[HSE06 on r²SCAN geometries] amorphous In-Ga-Zn-O (In:Ga:Zn = 1:3:6), O atom (bonded to 2 In and 2 Zn; 3.89 Å from the defect) at an O vacancy (charge 0; the missing O was bonded to 1 Ga and 3 Zn; nearest metals Zn at 1.5 Å, Zn at 1.6 Å, Zn at 1.9 Å, Ga at 2.6 Å and Zn at 3.1 Å) (remark: such values missed their lab check; a learned potential made the glass; includes a lasting rearrangement of the glass): quadrupole coupling C_Q of ¹⁷O = 2.95 MHz
[PBE0-D3(BJ)] gas-phase reaction GeH2F2 → GeHF2 + H: bond dissociation enthalpy at 298 K = 335.4 kJ/mol, reaction entropy at 298 K and 1 bar = 125 J/(mol K)
[HSE06 on r²SCAN geometries] a-In-Zn-O (cation ratio In:Zn = 1:3), In atom (with a share of the trapped electrons; neighbours O at 2.20, 2.25, 2.26, 2.27 and 2.38 Å; nearest metal Zn at 2.72 Å; 2.13 Å from the defect) at an O vacancy holding one H (charge -1; as H on metal; the missing O was bonded to 1 In and 3 Zn; nearest metals Zn at 1.5 Å, Zn at 2.0 Å, Zn at 2.1 Å, In at 2.1 Å and In at 3.5 Å) (remark: such values missed their lab check, which had only other elements; a learned potential made the glass; it may ionize in a larger cell; metals trap two of the electrons, and in HSE06 such forms are almost never as stable as charge +1; the sign means little, as η is near 1): quadrupole coupling C_Q of ¹¹⁵In = 176 MHz, field-gradient asymmetry η = 0.94
[HSE] Ba₂Nb₅O₉ in No. 123, structure optimized with r2SCAN: ballistic conductance per area (across the (001) plane) = 0.0534 ×10¹⁵ S/m², ballistic conductance per area (across the (100) plane) = 0.297 ×10¹⁵ S/m², ballistic conductance per area (across the (110) plane) = 0.273 ×10¹⁵ S/m², ballistic conductance per area (across the (101) plane) = 0.281 ×10¹⁵ S/m², ballistic conductance per area (across the (111) plane) = 0.266 ×10¹⁵ S/m²
[r²SCAN molecular dynamics] bare (110) face of W, one impact of a neutral 15 eV Ar atom, normal incidence, aimed 0.1 Å from the topmost W atom, impact parameters 0.10 Å to top-layer W and 1.48 Å to W lying 2.1 Å below the top, slab temperature 0 K, depth measured from the topmost host atom (negative above it) (remark: one trajectory, not a mean): distance from the projectile to its nearest atom (at 1.3 fs) = 4.29 Å, distance from the projectile to its nearest atom (at 8.9 fs) = 3.64 Å, distance from the projectile to its nearest atom (at 16.6 fs) = 2.99 Å, distance from the projectile to its nearest atom (at 24.3 fs) = 2.34 Å, distance from the projectile to its nearest atom (at 34.8 fs) = 1.67 Å, distance from the projectile to its nearest atom (at 36.4 fs) = 1.65 Å
[r²SCAN+rVV10] S on Se's site in free-standing monolayer WSSe (Janus 2H) (remark: not checked against measurements): formation energy when neutral (from α-S and solid Se) = -0.52 eV
[rev-vdW-DF2 on r²SCAN+rVV10 geometries] reduced-density amorphous SiO₂, one CO molecule (remark: not checked against measurements; the glass is a bond-switching model): solution energy at the lowest site (from the free gas, negative if bound, median over 5 cells) = -0.27 eV
[r²SCAN+rVV10] Si₀.₅Ge₀.₅(100)-(2×1) with one H on each dimer atom, after exchanging 6.5 H per nm² for I, reaction H(surface) + 1/2 I2(g) → I(surface) + 1/2 H2(g), 1.23 nm² surface cell (remark: this method missed its lab check on metals; one random arrangement of the alloy): mean reaction energy (from zero up to this coverage) = -0.90 eV
[r²SCAN] a-In-Zn-O (cation ratio In:Zn = 5:1), O atom (bonded to 3 In and 1 Zn; 3.88 Å from the defect) at an O vacancy holding one H (charge +1; as H on metal; the missing O was bonded to 4 In; nearest metals In at 2.2 Å, In at 2.3 Å, In at 2.5 Å, In at 2.7 Å and Zn at 2.9 Å) (remark: not checked against measurements; a learned potential made the glass; without the cell's charged background, about 0.2 eV higher per unit of positive charge; with the core hole its sign may differ): initial-state O 1s binding-energy shift (relative to its element's mean in the defect-free film) = 0.20 eV, initial-state O 1s binding-energy shift (relative to the same atom without the defect) = 0.05 eV
[PBEsol on rescaled r²SCAN geometries] RuAl in Pm-3m, free-standing 1.12 nm thick (111) film, 13 atomic layers, both faces Al-terminated, with 6.5 H atoms/nm² adsorbed in an ordered layer on the top face, 300 K, current along [1-21] (remark: not checked against measurements): ballistic conductance per width (Fermi level shifted by -0.2 eV) = 12.4 G₀/nm, ballistic conductance per width (Fermi level shifted by -0.1 eV) = 12.2 G₀/nm, ballistic conductance per width (Fermi level shifted by +0.1 eV) = 10.6 G₀/nm, ballistic conductance per width (Fermi level shifted by +0.2 eV) = 9.42 G₀/nm
[r²SCAN+rVV10] SiH₄ adsorbed on the clean Rh(111) surface, coverage 1.01 per nm², reacted: split into SiH (on Rh) and 3 × H (on Rh), 3 Si-H bonds opened: shortest bond from adsorbate Si to surface Rh = 2.28 Å, shortest bond from adsorbate H to surface Rh = 1.77 Å
[transition-state theory on r²SCAN+rVV10] AlN(10-10), outermost Al atoms each bonded to one NH₂, outermost N atoms each bonded to one H, reaction N-H* + HfCl4 → N-HfCl3* + HCl (first ligand exchange), 0.93 nm² surface cell (remark: this method missed its lab check on barriers; other bonds change too; the products lie above the transition state): log10 of the rate constant of crossing the barrier in s⁻¹ (from the adsorbed state, 100 °C) = 1.5, log10 of the rate constant of crossing the barrier in s⁻¹ (from the adsorbed state, 200 °C) = 3.8, log10 of the rate constant of crossing the barrier in s⁻¹ (from the adsorbed state, 300 °C) = 5.2, log10 of the rate constant of crossing the barrier in s⁻¹ (from the adsorbed state, 400 °C) = 6.3